DFT results

Formula	System	Method	Remark	Energy of mixing from MoS2 and MoSe2 as such sheets [meV/atom]
Mo2Se3S	2D form	SevenNet-l3i5 (machine-learned potential)	doubtful: the cell and its end members may not have kept one structure	8.648